DFT results

formula & symmetry & method & result \\
\hline
Fe$_2$K$_4$O$_5$ & P2$_1$/c & DFT-r2SCAN & density 3.14 g/cc; energy above the lowest-energy combination of other phases 68 meV/atom; E$_{coh}$ per atom 4.09 eV per atom \\
alpha-TiNBr & Pmmn & optB86b-vdW & density 4.29 g/cc; energy above the lowest-energy combination of other phases -19 meV/atom \\
Zn$_2$Zr$_4$O & C2/m & DFT-r2SCAN & density 6.93 g/cc; energy above the lowest-energy combination of other phases 26 meV/atom; DOS at the Fermi level 0.87 per eV per atom \\
ordered Ba$_{0.5}$Ca$_{0.5}$O & Pnma & DFT-r2SCAN & density 4.94 g/cc; energy above the lowest-energy combination of other phases 59 meV/atom; E$_{coh}$ per atom 5.38 eV per atom \\